Simulation summary

Calculations on Sb substituting for Te in 1T-HfTe2 (P-3m1) (1 in 18) with SCAN+rVV10 yield a ΔE_sub of 1.41 eV.
With HSE06 hybrid DFT, we obtain for substitutional Ti on the Nb site (next to 3 C and 3 N) in Zr3Nb2CN4 (Cm, #8) (1 in 6) a near-Fermi-level density of states (DOS, window half-width ≈ 0.4 eV) of 0.290 states/eV per atom.
Calculations on SrAlGaS4 (I222, #23) with DFT (PBEsol) yield a mean electronic dielectric constant ε_∞ of 5.171 and an isotropically averaged refractive index n(λ → ∞) of 2.274.
With DFT (PBEsol), we obtain for a neutral Pt vacancy defect in TiPtPd (Pnma, #62) (24-atom cell, from the pure elements) a formation energy of 2.80 eV.
Calculations on AuAs2OF11 (P1, #1) (close pair) with r2SCAN+D3(BJ) yield a minimum distance between the two oxygen atoms of 2.412 Å.
With r2SCAN meta-GGA, we obtain for a neutral interstitial N atom in K2HfTaO6 (Fm-3m, #225) (40-atom cell) a maximum change in position of a host atom of 0.447 Å.
Calculations on a neutral S vacancy in a sheet of MnS2 (36-atom cell) with DFT (PBEsol) (remark: doubtful: the moment doesn't fit the electron count, so bands are partly filled on this k-mesh) yield a calculated electronic gap between occupied and empty levels of 0.000 eV.
Calculations on a free-standing 2D crystal of Hf2SnSe6 with sX-LDA (remark: doubtful) yield a calculated widest DOS gap near the Fermi level E_F of 0.637 eV.